Task: estimate the r2SCAN result for ZnHgCdSe3 (space group Cc).
Answer: ΔEf -0.61 eV atom⁻¹

Task: estimate the PBEsol result for Ta2WMo3 (space group P4/mmm).
Answer: ΔEf -0.16 eV atom⁻¹

Task: estimate the revTPSS result for Zn4HgS5 (space group R3m) (remark: doubtful: it includes the strain energy of another functional's geometry).
Answer: ΔEf -0.58 eV atom⁻¹

Q: What does PBEsol give for GaCu2Zr (space group P4/mmm)?
A: The ΔEf is -0.19 eV atom⁻¹.

Task: estimate the MACE-MPA-0 (machine-learned potential) result for MgLa2Zn (space group P4/mmm).
Answer: ΔEf -0.22 eV atom⁻¹

Task: estimate the HSE06 result for CuNi3Si2 (space group P6/mmm) (remark: doubtful: it includes the strain energy of another functional's geometry).
Answer: ΔEf -0.24 eV atom⁻¹

Q: What does MACE-MPA-0 (machine-learned potential) give for IrNi (space group Pm-3m)?
A: The ΔEf is 0.17 eV atom⁻¹.

Task: estimate the HSE06 result for Bi3ScAs4O16 (space group P2).
Answer: ΔEf -1.52 eV atom⁻¹

Task: estimate the r2SCAN+SOC result for In2BAl2Sb5 (space group Imm2).
Answer: ΔEf -0.04 eV atom⁻¹

Q: What does r2SCAN+D3(BJ) give for YBO2S (space group Cmc2_1)?
A: The ΔEf is -2.81 eV atom⁻¹.

Task: estimate the PBEsol result for AgCuSi2N2O2 (space group Pm).
Answer: ΔEf -1.27 eV atom⁻¹

Task: estimate the PET-MAD-S 1.6+D3(BJ) (machine-learned potential) result for CaSF6 (space group C2) (remark: doubtful: it relaxed to a cell whose proportions differ from the given one's by over 8%).
Answer: ΔEf -2.61 eV atom⁻¹